| crystal | symmetry | case | functional | remark | result |
|---|---|---|---|---|---|
| tetragonal Mo2N | - | under uniaxial strain of +2.4% in the [110] direction | SCAN | - | density of states within about 0.2 eV of the Fermi level 0.641 states/eV per atom; energy relative to the unstrained cell 7.829 meV/atom; uniaxial stress, positive in tension 8.811 GPa |
| SrAu4Sb4 | I4/m | - | r2SCAN meta-GGA | - | density of states within about 0.2 eV of the Fermi level 0.272 states/eV per atom |
| ordered Zr0.8Ti0.2O | C2/m, #12 | - | LAK | - | density of states within about 0.2 eV of the Fermi level 0.222 states/eV per atom |
| SnFeCa | P4/nmm, #129 | - | DFT-LDA | doubtful: it relaxed to a cell whose proportions differ from the given one's by over 8% | density of states within about 0.2 eV of the Fermi level 0.820 states/eV per atom; largest spin moment on one atom 0.000 μB |
| ZnTi2N | R-3m, #166 | - | WC | - | density of states within about 0.2 eV of the Fermi level 0.697 states/eV per atom; mean Fermi velocity 2.809 10⁵ m/s |
| Pt3TeS3Se2 | P3m1, #156 | -2% biaxial strain parallel to (0001) | r2SCAN+rVV10 | - | density of states within about 0.2 eV of the Fermi level 0.115 states/eV per atom |
| Sc4AsS4 | C2/m, #12 | under uniaxial strain of +1.5% in the [100] direction | HSE06 hybrid DFT | - | density of states within about 0.2 eV of the Fermi level 0.220 states/eV per atom |
| PdCo2VN | P4/mmm, #123 | - | MGGAC | - | density of states within about 0.2 eV of the Fermi level 0.589 states/eV per atom; spin polarisation near the Fermi level 4.52 %; largest spin moment on one atom 1.812 μB |
| Sn2Pt2Mg3 | R-3m, #166 | - | optB88-vdW | - | density of states within about 0.2 eV of the Fermi level 0.275 states/eV per atom |
| AgKCl3 | R-3c, #167 | initial structure: R3c | rSCAN | - | density of states within about 0.2 eV of the Fermi level 0.269 states/eV per atom; energy relative to the R-3c structure 0.00 meV/atom |
| RhCoCr4 | F-43m, #216 | - | PBEsol+SOC | - | density of states within about 0.2 eV of the Fermi level 0.871 states/eV per atom |
| Sn3S | Pmm2, #25 | - | DFT (PBEsol) | doubtful | density of states within about 0.2 eV of the Fermi level 0.399 states/eV per atom; mean Fermi velocity 6.972 10⁵ m/s |